Simulation summary

gaseous Co(allyl)(CO)2 (name: (allyl)dicarbonylcobalt) was studied in binary-encounter-Bethe (BEB) theory on G0W0 levels//ωB97X-D3(BJ) (remark: not checked against measurements), where its Maxwellian-averaged ionization rate coefficient at an electron temperature of 2 eV equals 7.8e-16 m³/s, its Maxwellian-averaged ionization rate coefficient at an electron temperature of 3 eV equals 4.6e-15 m³/s, its Maxwellian-averaged ionization rate coefficient at an electron temperature of 5 eV equals 2.5e-14 m³/s and its Maxwellian-averaged ionization rate coefficient at an electron temperature of 10 eV equals 1.2e-13 m³/s.
Within binary-encounter-Bethe (BEB) theory on G0W0 levels//ωB97X-D3(BJ), gaseous SiCl2(OiPr) (name: dichloro(isopropoxo)silicon) (remark: not checked against measurements) is found to have a Maxwellian-averaged ionization rate coefficient at an electron temperature of 2 eV of 3.8e-16 m³/s, a Maxwellian-averaged ionization rate coefficient at an electron temperature of 3 eV of 3.4e-15 m³/s, a Maxwellian-averaged ionization rate coefficient at an electron temperature of 5 eV of 2.4e-14 m³/s and a Maxwellian-averaged ionization rate coefficient at an electron temperature of 10 eV of 1.3e-13 m³/s.
gaseous WOBr4 (name: tetrabromooxotungsten) was studied in binary-encounter-Bethe (BEB) theory on G0W0 levels//ωB97X-D3(BJ) (remark: not checked against measurements), where its Maxwellian-averaged ionization rate coefficient at an electron temperature of 2 eV equals 6.8e-16 m³/s, its Maxwellian-averaged ionization rate coefficient at an electron temperature of 3 eV equals 5.7e-15 m³/s, its Maxwellian-averaged ionization rate coefficient at an electron temperature of 5 eV equals 3.7e-14 m³/s and its Maxwellian-averaged ionization rate coefficient at an electron temperature of 10 eV equals 1.8e-13 m³/s.
gaseous Mo(C2H4)(CO)2 (name: dicarbonyl(ethylene)molybdenum) was studied in binary-encounter-Bethe (BEB) theory on G0W0 levels//ωB97X-D3(BJ) (remark: not checked against measurements), where its Maxwellian-averaged ionization rate coefficient at an electron temperature of 2 eV equals 1.4e-15 m³/s, its Maxwellian-averaged ionization rate coefficient at an electron temperature of 3 eV equals 7.6e-15 m³/s, its Maxwellian-averaged ionization rate coefficient at an electron temperature of 5 eV equals 3.6e-14 m³/s and its Maxwellian-averaged ionization rate coefficient at an electron temperature of 10 eV equals 1.5e-13 m³/s.